DFT results

Calculations on the reaction [Ge(C$_3$H$_3$O$_4$)(OH)$_3$] + H$_2$O ⇌ [Ge(C$_3$H$_2$O$_4$)(OH)$_3$(H$_2$O)]⁻ + H⁺ in aqueous solution (ligand, in any protonation state: malonate) with DLPNO-CCSD(T)/CBS//B3LYP-D4 plus ωB97M-V/SMD solvation with no outer waters and a literature proton hydration energy (remark: the same calculation in ωB97M-V/SMD missed its lab check; the method's mean absolute error on like measurements is 4.4 log units) yield an acidity constant pK_a at 25 °C of 8.0.